Computed values

compound, system, functional, remark, result
amorphous oxide with a metal composition of In:Ga:Zn = 3:2:1, "O atom (neighbours Ga at 1.84 Å (which has 4 O), Zn at 2.14 Å (6 O), In at 2.27 Å (5 O), In at 2.31 Å (6 O); 3.29 Å from the defect) at an O vacancy (charge +2; the missing O was bonded to 2 In, 1 Ga and 1 Zn; nearest metals Zn at 2.5 Å, In at 2.8 Å, Ga at 2.8 Å, In at 3.3 Å and In at 3.5 Å), broadening width 1 eV, energies corrected to reproduce the experimental peak in ZnO", LAK with a full core hole on r2SCAN geometries, not checked against measurements; a learned potential made the glass; includes a lasting rearrangement of the glass, "σ_peak (O K-edge absorption, 1st of 3 peaks) 1.05 Mb; X-ray absorption cross-section σ at the 2nd of 3 O K-edge peaks 0.54 Mb; O K-edge absorption cross section at the 3rd of 3 peaks 0.75 Mb"
amorphous In-Ga oxide (In:Ga = 1:1), "O atom (neighbours Ga at 1.82 Å (which has 4 O), Ga at 1.86 Å (5 O), In at 2.09 Å (5 O)), defect-free, quenched sample 6, 1 eV broadening, energy scale calibrated to ZnO's measured peak", r2SCAN with a full core hole, not checked against measurements; a learned potential made the glass, "σ_peak (O K-edge absorption, 1st of 2 peaks) 1.44 Mb; X-ray absorption cross-section σ at the 2nd of 2 O K-edge peaks 0.31 Mb"
amorphous In-Ga oxide (In:Ga = 1:2), "O atom (neighbours Ga at 1.88 Å (which has 4 O), Ga at 2.01 Å (5 O), In at 2.16 Å (5 O), In at 2.45 Å (5 O); 1.63 Å from the defect) at an O vacancy (charge +2; the missing O was bonded to 2 In and 1 Ga; nearest metals In at 2.1 Å, Ga at 2.2 Å, In at 2.5 Å, In at 2.9 Å and In at 3.1 Å), 1 eV broadening, energy scale calibrated to ZnO's measured peak", r2SCAN with a full core hole, not checked against measurements; a learned potential made the glass; includes a lasting rearrangement of the glass, O K-edge peak absorption cross section (single peak) 1.26 Mb
amorphous InGaZnO4 of low density (5.53 g/cm³), "O atom (neighbours In at 2.01 Å (which has 5 O), In at 2.08 Å (5 O), In at 2.59 Å (6 O)), defect-free, quenched sample 4, 1 eV broadening, energy scale calibrated to ZnO's measured peak", r2SCAN with half a core hole, not checked against measurements; a learned potential made the glass, "σ_peak (O K-edge absorption, 1st of 4 peaks) 1.00 Mb; X-ray absorption cross-section σ at the 2nd of 4 O K-edge peaks 0.69 Mb; O K-edge absorption cross section at the 3rd of 4 peaks 0.82 Mb; oxygen K-edge X-ray absorption cross section at peak 4 of 4 0.48 Mb"
amorphous In-Ga-Zn oxide (In:Ga:Zn = 4:1:1), "O atom (neighbours In at 2.06 Å (which has 5 O), In at 2.10 Å (6 O), In at 2.15 Å (6 O), In at 2.23 Å (5 O)), defect-free, quenched sample 6, 1 eV broadening, energy scale calibrated to ZnO's measured peak", r2SCAN with a full core hole, not checked against measurements; a learned potential made the glass, "σ_peak (O K-edge absorption, 1st of 3 peaks) 1.06 Mb; X-ray absorption cross-section σ at the 2nd of 3 O K-edge peaks 0.92 Mb; O K-edge absorption cross section at the 3rd of 3 peaks 0.32 Mb"
amorphous Ga-Zn oxide (Ga:Zn = 5:1), "O atom (of a hydroxyl; neighbours Ga at 1.85 Å (which has 4 O), Zn at 2.12 Å (4 O); H at 0.982 Å; 0.98 Å from the defect) at interstitial H (charge +1; as a hydroxyl; nearest metals Ga at 2.3 Å, Zn at 2.4 Å, Zn at 2.8 Å, Ga at 3.0 Å and Ga at 3.3 Å), 1 eV broadening, energy scale calibrated to ZnO's measured peak", r2SCAN with half a core hole, not checked against measurements; a learned potential made the glass, "σ_peak (O K-edge absorption, 1st of 2 peaks) 1.13 Mb; X-ray absorption cross-section σ at the 2nd of 2 O K-edge peaks 1.43 Mb"
In-Ga-O in the amorphous phase (In:Ga at. ratio 2:1), "O atom (of a hydroxyl; neighbours In at 2.18 Å (which has 6 O), Ga at 2.24 Å (6 O), In at 2.25 Å (6 O); H at 0.979 Å; 0.98 Å from the defect) at interstitial H (charge +1; as a hydroxyl; nearest metals Ga at 2.6 Å, In at 2.7 Å, In at 2.8 Å, In at 2.8 Å and Ga at 3.1 Å), broadening width 1 eV, energies corrected to reproduce the experimental peak in ZnO", r2SCAN with half a core hole, not checked against measurements; a learned potential made the glass, "σ_peak (O K-edge absorption, 1st of 2 peaks) 1.24 Mb; X-ray absorption cross-section σ at the 2nd of 2 O K-edge peaks 1.19 Mb"
Ga-Zn-O in the amorphous phase (Ga:Zn at. ratio 1:5), "O atom (of a hydroxyl; neighbours Zn at 1.94 Å (which has 4 O), Zn at 2.08 Å (4 O), Zn at 2.12 Å (4 O); H at 0.967 Å; 0.97 Å from the defect) at interstitial H (charge +1; as a hydroxyl; nearest metals Zn at 2.4 Å, Zn at 2.6 Å, Zn at 2.6 Å, Zn at 2.6 Å and Zn at 2.7 Å), broadening width 1 eV, energies corrected to reproduce the experimental peak in ZnO", r2SCAN with half a core hole, not checked against measurements; a learned potential made the glass, "σ_peak (O K-edge absorption, 1st of 2 peaks) 1.52 Mb; X-ray absorption cross-section σ at the 2nd of 2 O K-edge peaks 0.58 Mb"
Ga-Zn-O in the amorphous phase (Ga:Zn at. ratio 2:1), "O atom (neighbours Ga at 1.79 Å (which has 4 O), Zn at 1.89 Å (4 O), Zn at 1.98 Å (4 O)), melt-quench model no. 7, without defects, 1 eV smearing, energy calibration from the experimental ZnO peak position", r2SCAN with a full core hole, not checked against measurements; a learned potential made the glass, "σ_peak (O K-edge absorption, 1st of 2 peaks) 0.91 Mb; X-ray absorption cross-section σ at the 2nd of 2 O K-edge peaks 1.05 Mb"
amorphous Ga-Zn oxide (Ga:Zn = 1:2), "O atom (neighbours Zn at 1.92 Å (which has 3 O), Zn at 1.98 Å (4 O), Zn at 1.99 Å (4 O), Zn at 2.04 Å (4 O)), defect-free, quenched sample 7, 1 eV broadening, energy scale calibrated to ZnO's measured peak", r2SCAN with a full core hole, not checked against measurements; a learned potential made the glass, "σ_peak (O K-edge absorption, 1st of 3 peaks) 1.29 Mb; X-ray absorption cross-section σ at the 2nd of 3 O K-edge peaks 0.55 Mb; O K-edge absorption cross section at the 3rd of 3 peaks 0.57 Mb"
In-Zn-O in the amorphous phase (In:Zn at. ratio 5:1), "O atom (neighbours In at 2.14 Å (which has 6 O), In at 2.16 Å (5 O), In at 2.16 Å (6 O), In at 2.32 Å (6 O)), melt-quench model no. 1, without defects, 1 eV smearing, energy calibration from the experimental ZnO peak position", r2SCAN with a full core hole, not checked against measurements; a learned potential made the glass, "σ_peak (O K-edge absorption, 1st of 4 peaks) 1.05 Mb; X-ray absorption cross-section σ at the 2nd of 4 O K-edge peaks 0.69 Mb; O K-edge absorption cross section at the 3rd of 4 peaks 0.76 Mb; oxygen K-edge X-ray absorption cross section at peak 4 of 4 0.36 Mb"
amorphous oxide with a metal composition of In:Ga:Zn = 2:3:1, "O atom (neighbours Ga at 1.84 Å (which has 4 O), In at 2.10 Å (5 O), In at 2.18 Å (6 O)), melt-quench model no. 8, without defects, 1 eV smearing, energy calibration from the experimental ZnO peak position", LAK with a full core hole on r2SCAN geometries, not checked against measurements; a learned potential made the glass, "σ_peak (O K-edge absorption, 1st of 4 peaks) 1.21 Mb; X-ray absorption cross-section σ at the 2nd of 4 O K-edge peaks 0.60 Mb; O K-edge absorption cross section at the 3rd of 4 peaks 0.70 Mb; oxygen K-edge X-ray absorption cross section at peak 4 of 4 0.44 Mb"
In-Ga-O in the amorphous phase (In:Ga at. ratio 1:5), "O atom (neighbours Ga at 1.88 Å (which has 4 O), Ga at 1.88 Å (4 O), Ga at 1.94 Å (4 O); 2.22 Å from the defect) at an O vacancy (charge +2; the missing O was bonded to 2 In and 2 Ga; nearest metals Ga at 1.7 Å, Ga at 2.2 Å, In at 2.5 Å, In at 2.9 Å and Ga at 3.1 Å), broadening width 1 eV, energies corrected to reproduce the experimental peak in ZnO", r2SCAN with a full core hole, not checked against measurements; a learned potential made the glass; includes a lasting rearrangement of the glass, "σ_peak (O K-edge absorption, 1st of 2 peaks) 1.63 Mb; X-ray absorption cross-section σ at the 2nd of 2 O K-edge peaks 0.41 Mb"
amorphous oxide with a metal composition of In:Ga:Zn = 2:1:3, "O atom (neighbours Zn at 1.93 Å (which has 4 O), Zn at 2.01 Å (3 O), Ga at 2.02 Å (4 O), Zn at 2.02 Å (4 O); 2.64 Å from the defect) at an O vacancy (charge 0; the missing O was bonded to 2 In, 1 Ga and 1 Zn; nearest metals In at 1.7 Å, Zn at 1.9 Å, Ga at 2.1 Å, In at 2.7 Å and Zn at 3.7 Å), broadening width 1 eV, energies corrected to reproduce the experimental peak in ZnO", LAK with a full core hole on r2SCAN geometries, not checked against measurements; a learned potential made the glass, "σ_peak (O K-edge absorption, 1st of 2 peaks) 0.90 Mb; X-ray absorption cross-section σ at the 2nd of 2 O K-edge peaks 0.64 Mb"
Ga-Zn-O in the amorphous phase (Ga:Zn at. ratio 1:1), "O atom (neighbours Ga at 1.83 Å (which has 4 O), Zn at 1.97 Å (4 O), Zn at 2.07 Å (4 O), Zn at 2.31 Å (4 O)), melt-quench model no. 3, without defects, 1 eV smearing, energy calibration from the experimental ZnO peak position", r2SCAN with a full core hole, not checked against measurements; a learned potential made the glass, "σ_peak (O K-edge absorption, 1st of 3 peaks) 0.85 Mb; X-ray absorption cross-section σ at the 2nd of 3 O K-edge peaks 1.30 Mb; O K-edge absorption cross section at the 3rd of 3 peaks 0.35 Mb"
amorphous oxide with a metal composition of In:Ga:Zn = 4:2:3, "O atom (neighbours In at 2.07 Å (which has 5 O), In at 2.10 Å (6 O), In at 2.17 Å (6 O)), melt-quench model no. 5, without defects, 1 eV smearing, energy calibration from the experimental ZnO peak position", LAK with a full core hole on r2SCAN geometries, not checked against measurements; a learned potential made the glass, "σ_peak (O K-edge absorption, 1st of 2 peaks) 0.93 Mb; X-ray absorption cross-section σ at the 2nd of 2 O K-edge peaks 0.83 Mb"
amorphous oxide with a metal composition of In:Ga:Zn = 1:4:1, "O atom (neighbours Zn at 1.91 Å (which has 4 O), In at 2.11 Å (5 O), In at 2.19 Å (6 O)), melt-quench model no. 4, without defects, 1 eV smearing, energy calibration from the experimental ZnO peak position", r2SCAN with half a core hole, not checked against measurements; a learned potential made the glass, "σ_peak (O K-edge absorption, 1st of 4 peaks) 1.26 Mb; X-ray absorption cross-section σ at the 2nd of 4 O K-edge peaks 0.78 Mb; O K-edge absorption cross section at the 3rd of 4 peaks 0.78 Mb; oxygen K-edge X-ray absorption cross section at peak 4 of 4 0.49 Mb"
amorphous oxide with a metal composition of In:Ga:Zn = 2:1:1, "O atom (neighbours Ga at 1.83 Å (which has 4 O), Zn at 1.93 Å (5 O), In at 2.25 Å (6 O)), melt-quench model no. 8, without defects, 1 eV smearing, energy calibration from the experimental ZnO peak position", r2SCAN with a full core hole, not checked against measurements; a learned potential made the glass, "σ_peak (O K-edge absorption, 1st of 2 peaks) 1.13 Mb; X-ray absorption cross-section σ at the 2nd of 2 O K-edge peaks 0.48 Mb"
In2O3 in the amorphous state, "O atom (of a hydroxyl; neighbours In at 2.14 Å (which has 5 O), In at 2.28 Å (5 O), In at 2.34 Å (6 O); H at 1.027 Å; 1.03 Å from the defect) at interstitial H (charge +1; as a hydroxyl; nearest metals In at 2.6 Å, In at 2.7 Å, In at 2.7 Å, In at 2.9 Å and In at 2.9 Å), broadening width 1 eV, energies corrected to reproduce the experimental peak in ZnO", LAK with a full core hole on r2SCAN geometries, not checked against measurements; a learned potential made the glass, "σ_peak (O K-edge absorption, 1st of 2 peaks) 0.75 Mb; X-ray absorption cross-section σ at the 2nd of 2 O K-edge peaks 1.52 Mb"
amorphous oxide with a metal composition of In:Ga:Zn = 3:1:2, "O atom (neighbours Ga at 1.95 Å (which has 5 O), Zn at 1.97 Å (4 O), In at 2.17 Å (6 O), In at 2.43 Å (6 O)), melt-quench model no. 2, without defects, 1 eV smearing, energy calibration from the experimental ZnO peak position", r2SCAN with a full core hole, not checked against measurements; a learned potential made the glass, "σ_peak (O K-edge absorption, 1st of 5 peaks) 0.84 Mb; X-ray absorption cross-section σ at the 2nd of 5 O K-edge peaks 0.99 Mb; O K-edge absorption cross section at the 3rd of 5 peaks 1.01 Mb; oxygen K-edge X-ray absorption cross section at peak 4 of 5 0.66 Mb; oxygen K-edge X-ray absorption cross section at peak 5 of 5 0.32 Mb"
amorphous oxide with a metal composition of In:Ga:Zn = 1:2:1, "O atom (neighbours Zn at 1.92 Å (which has 4 O), Ga at 1.99 Å (5 O), Ga at 2.09 Å (6 O), In at 2.18 Å (6 O)), melt-quench model no. 8, without defects, 1 eV smearing, energy calibration from the experimental ZnO peak position", r2SCAN with a full core hole, not checked against measurements; a learned potential made the glass, "σ_peak (O K-edge absorption, 1st of 2 peaks) 1.12 Mb; X-ray absorption cross-section σ at the 2nd of 2 O K-edge peaks 0.80 Mb"
In-Zn-O in the amorphous phase (In:Zn at. ratio 1:5), "O atom (neighbours Zn at 1.89 Å (which has 4 O), Zn at 1.95 Å (4 O), Zn at 1.97 Å (4 O), Zn at 2.07 Å (4 O); 3.86 Å from the defect) at an O vacancy (charge 0; the missing O was bonded to 2 In and 2 Zn; nearest metals In at 1.5 Å, Zn at 2.0 Å, In at 2.5 Å, Zn at 2.5 Å and Zn at 3.3 Å), broadening width 1 eV, energies corrected to reproduce the experimental peak in ZnO", LAK with a full core hole on r2SCAN geometries, not checked against measurements; a learned potential made the glass; includes a lasting rearrangement of the glass, "σ_peak (O K-edge absorption, 1st of 2 peaks) 0.97 Mb; X-ray absorption cross-section σ at the 2nd of 2 O K-edge peaks 0.47 Mb"